Computed values

wurtzite GaN in P63mc, In on Ga's site next to interstitial F, charge 0, spin 1/2, about C1 symmetry, nucleus: F with 2 Ga at 1.86 to 2.01 Å, part of the defect, 2.19 Å from the atom with the most spin | r²SCAN on HSE06 geometries (remark: this charge is never the stable one; in a test radical the isotropic part was over 25% off the all-electron value) | a_iso(¹⁹F): 280 MHz | anisotropic hf coupling A_aniso of ¹⁹F (A∥ = A_iso + 2A_aniso): 139 MHz